| Formula | Symmetry | Case | Functional | Remark | Result |
|---|---|---|---|---|---|
| monoclinic HfO2 | P21/c | C on O's site next to C on O's site, charge -2, at a 4-fold site of O and a 3-fold site of O, C1 symmetry | HSE06 at r²SCAN's lattice | - | bond length r(C–C) in the defect center 1.550 Å |
| bare Ru(0001) | - | C atom (in C10H9Ru; bonded to 2 C and Ru, and to 3 Ru of the surface) of the adsorbed product of the step RuCp2 → C10H9Ru* + H* (RuCp2 dissociates at a C-H bond of a ring), coverage 0.99 per nm² | r²SCAN+rVV10 | the product may have lower forms | d_C-C 1.50 Å; d(C–Ru) 2.16 Å; shortest adsorbate–surface C–Ru distance 2.07 Å; longest C–Ru(surf) bond length 2.38 Å; height z (z = 0 at the top heavy atom of the adsorbate-free surface) 1.7 Å |
| 4H-carborundum | - | C–C complex (C_i–C_Si), 4H structure, net charge +1, Cs-symmetric geometry | RPBE at r²SCAN's lattice | - | shortest C–C bond length at the defect 1.407 Å |
| α-aluminium oxide | - | C–C complex (CO–CAl), charge state -1, C1 symmetry | HSE06 at r²SCAN's lattice | - | bond length r(C–C) in the defect center 1.321 Å |